Relaxed structures from a DFT study of N on P's site next to O on P's site in GaP (F-43m)

They can include metastable forms, forms that only their symmetry keeps from distorting, and reference structures, such as a clean host or a free molecule. Many lattices were held, and may come from another functional. Learned potentials proposed many of the starting structures, and made any amorphous part.

A supercell with the defect (32 Ga, 1 N, 1 O and 30 P atoms, charge +1), relaxed in r2SCAN:
64
Lattice="0 0 10.9039 0 10.9039 0 -10.9039 0 0" pbc="T T T"
Ga -2.73 8.21 0.041
Ga -5.391 0.033 0.053
Ga -0.144 5.373 0.079
Ga -2.547 2.896 0.15
P -9.592 1.42 1.34
N -1.338 4.145 1.307
P -3.938 1.423 1.448
P -6.79 4.094 1.358
P -9.579 6.787 1.351
P -4.032 6.767 1.371
P -6.819 9.56 1.38
P -1.354 9.605 1.44
Ga -10.845 3.172 2.28
Ga -2.547 5.302 2.556
Ga -8.206 0.041 2.75
Ga -5.419 2.733 2.72
Ga -8.154 5.482 2.698
Ga -10.893 8.179 2.721
Ga -5.419 8.168 2.725
Ga -2.625 0.084 2.946
P -3.938 4.004 4.03
P -9.592 4.111 4.032
P -1.363 6.776 4.028
P -6.798 1.371 4.081
P -6.798 6.814 4.097
P -4.08 9.544 4.119
P -9.617 9.606 4.089
O -1.593 1.096 4.356
Ga -0.209 0.065 5.387
Ga -2.625 2.506 5.368
Ga -8.206 2.702 5.412
Ga -5.39 5.399 5.42
Ga -0.029 5.461 5.437
Ga -2.745 8.131 5.44
Ga -8.216 8.2 5.449
Ga -5.475 10.887 5.47
P -9.617 1.363 6.75
P -4.08 1.333 6.812
P -1.354 4.012 6.751
P -6.818 4.072 6.796
P -9.56 6.807 6.806
P -4.096 6.788 6.816
P -6.838 9.533 6.823
P -1.408 9.525 6.831
Ga -2.73 5.411 8.146
Ga -8.216 0.003 8.156
Ga -2.745 0.012 8.225
Ga -10.893 2.73 8.176
Ga -5.418 2.727 8.188
Ga -8.191 5.46 8.177
Ga -5.46 8.176 8.18
Ga -0.003 8.165 8.191
P -6.798 1.356 9.542
P -6.819 6.815 9.541
P -9.56 9.55 9.549
P -1.364 1.424 9.58
P -9.58 4.101 9.569
P -4.032 4.082 9.59
P -1.393 6.794 9.562
P -4.096 9.54 9.569
Ga -0.03 0.014 10.894
Ga -8.154 2.754 10.873
Ga -5.433 5.467 10.889
Ga -8.191 8.18 10.896

A supercell with the defect (32 Ga, 1 N, 1 O and 30 P atoms, charge +1), relaxed in HSE06:
64
Lattice="0 0 10.9039 0 10.9039 0 -10.9039 0 0" pbc="T T T"
Ga -2.729 8.211 0.042
Ga -5.39 0.034 0.054
Ga -0.149 5.373 0.079
Ga -2.542 2.901 0.155
P -9.591 1.422 1.341
N -1.333 4.147 1.306
P -9.581 6.786 1.35
P -3.936 1.425 1.448
P -6.792 4.095 1.357
P -4.03 6.765 1.371
P -6.819 9.561 1.38
P -1.357 9.609 1.443
Ga -10.837 3.186 2.267
Ga -2.542 5.297 2.552
Ga -5.42 2.733 2.719
Ga -8.153 5.484 2.7
Ga -10.894 8.18 2.721
Ga -5.419 8.168 2.724
Ga -8.206 0.039 2.751
Ga -2.627 0.085 2.952
P -3.936 4.004 4.027
P -9.591 4.112 4.03
P -1.364 6.774 4.026
P -6.798 1.371 4.081
P -6.797 6.815 4.096
P -4.081 9.543 4.119
P -9.621 9.608 4.09
O -1.603 1.087 4.365
Ga -0.216 0.065 5.387
Ga -2.627 2.499 5.367
Ga -8.206 2.701 5.413
Ga -5.39 5.398 5.418
Ga -0.029 5.46 5.437
Ga -2.743 8.128 5.44
Ga -8.215 8.2 5.448
Ga -5.474 10.886 5.47
P -9.621 1.362 6.748
P -1.357 4.009 6.747
P -4.081 1.333 6.813
P -6.82 4.072 6.795
P -9.56 6.806 6.805
P -4.096 6.786 6.815
P -6.839 9.533 6.823
P -1.409 9.524 6.832
Ga -2.729 5.41 8.145
Ga -8.215 0.004 8.156
Ga -2.743 0.012 8.228
Ga -10.894 2.731 8.176
Ga -5.419 2.728 8.188
Ga -8.19 5.459 8.177
Ga -5.458 8.176 8.18
Ga -0.001 8.165 8.191
P -6.798 1.355 9.541
P -6.818 6.815 9.541
P -9.56 9.551 9.549
P -1.363 1.427 9.582
P -9.581 4.103 9.571
P -4.03 4.081 9.59
P -1.394 6.795 9.56
P -4.096 9.541 9.569
Ga -0.029 0.015 10.896
Ga -8.153 2.752 10.873
Ga -5.431 5.466 10.89
Ga -8.19 8.179 10.897

A supercell with the defect (32 Ga, 1 N, 1 O and 30 P atoms, charge +1), relaxed in PBEsol:
64
Lattice="0 0 10.9039 0 10.9039 0 -10.9039 0 0" pbc="T T T"
Ga -2.729 8.212 0.042
Ga -5.39 0.032 0.054
Ga -0.148 5.37 0.082
Ga -2.544 2.901 0.154
P -9.588 1.419 1.338
N -1.339 4.147 1.305
P -9.581 6.785 1.35
P -3.939 1.424 1.446
P -6.79 4.095 1.357
P -4.032 6.767 1.371
P -6.82 9.559 1.38
P -1.355 9.607 1.443
Ga -10.841 3.179 2.273
Ga -2.544 5.299 2.551
Ga -5.421 2.734 2.719
Ga -8.154 5.483 2.697
Ga -10.893 8.179 2.721
Ga -5.42 8.168 2.725
Ga -8.206 0.04 2.751
Ga -2.628 0.087 2.949
P -3.939 4.006 4.028
P -9.588 4.114 4.033
P -1.364 6.774 4.026
P -6.797 1.37 4.082
P -6.798 6.814 4.098
P -4.082 9.543 4.12
P -9.618 9.606 4.09
O -1.592 1.098 4.354
Ga -0.213 0.065 5.387
Ga -2.627 2.503 5.365
Ga -8.206 2.701 5.412
Ga -5.39 5.398 5.42
Ga -0.029 5.46 5.438
Ga -2.743 8.129 5.439
Ga -8.215 8.2 5.45
Ga -5.475 10.885 5.47
P -1.355 4.01 6.749
P -4.082 1.332 6.813
P -9.619 1.362 6.75
P -6.82 4.072 6.797
P -9.56 6.806 6.806
P -4.096 6.787 6.816
P -6.838 9.532 6.824
P -1.409 9.523 6.833
Ga -2.729 5.41 8.144
Ga -8.216 0.002 8.156
Ga -2.743 0.013 8.227
Ga -10.894 2.731 8.177
Ga -5.42 2.727 8.188
Ga -8.191 5.46 8.178
Ga -5.458 8.176 8.18
Ga -0.001 8.164 8.192
P -6.798 1.354 9.542
P -6.818 6.815 9.541
P -1.364 1.426 9.582
P -9.581 4.102 9.571
P -4.032 4.081 9.589
P -1.394 6.795 9.561
P -9.56 9.55 9.55
P -4.096 9.54 9.568
Ga -0.029 0.014 10.896
Ga -8.154 2.755 10.873
Ga -5.432 5.467 10.889
Ga -8.191 8.178 10.896

A supercell with the defect (32 Ga, 1 N, 1 O and 30 P atoms, charge +1), relaxed in RPBE:
64
Lattice="0 0 10.9039 0 10.9039 0 -10.9039 0 0" pbc="T T T"
Ga -2.73 8.208 0.039
Ga -5.391 0.033 0.053
Ga -2.554 2.893 0.148
Ga -0.145 5.365 0.087
P -9.595 1.408 1.35
N -1.348 4.135 1.317
P -3.947 1.423 1.439
P -6.797 4.092 1.36
P -9.581 6.782 1.352
P -4.035 6.768 1.372
P -6.818 9.558 1.378
P -1.357 9.601 1.436
Ga -10.872 3.137 2.315
Ga -2.554 5.305 2.559
Ga -8.202 0.035 2.749
Ga -5.426 2.733 2.719
Ga -8.162 5.475 2.706
Ga -10.894 8.177 2.722
Ga -5.419 8.17 2.725
Ga -2.625 0.091 2.924
P -3.947 4.013 4.028
P -9.596 4.102 4.044
P -1.365 6.775 4.029
P -6.798 1.369 4.083
P -6.799 6.812 4.098
P -4.074 9.55 4.114
P -9.612 9.601 4.09
O -1.547 1.15 4.302
Ga -0.193 0.074 5.378
Ga -2.625 2.528 5.361
Ga -8.202 2.703 5.417
Ga -5.391 5.399 5.419
Ga -0.029 5.462 5.443
Ga -2.74 8.133 5.439
Ga -8.212 8.198 5.449
Ga -5.47 10.888 5.468
P -4.074 1.338 6.806
P -9.612 1.362 6.755
P -1.357 4.016 6.755
P -6.818 4.074 6.799
P -9.557 6.806 6.808
P -4.095 6.79 6.815
P -6.835 9.533 6.823
P -1.403 9.533 6.823
Ga -2.73 5.413 8.148
Ga -8.212 0.003 8.158
Ga -2.74 0.013 8.223
Ga -10.894 2.73 8.179
Ga -5.419 2.727 8.186
Ga -8.191 5.457 8.181
Ga -5.458 8.176 8.18
Ga -0.002 8.167 8.189
P -6.799 1.354 9.544
P -6.818 6.814 9.542
P -9.557 9.548 9.55
P -1.366 1.423 9.581
P -9.581 4.1 9.574
P -4.035 4.08 9.589
P -1.391 6.794 9.562
P -4.095 9.541 9.566
Ga -0.029 0.009 10.894
Ga -8.162 2.746 10.881
Ga -5.437 5.465 10.891
Ga -8.191 8.175 10.899
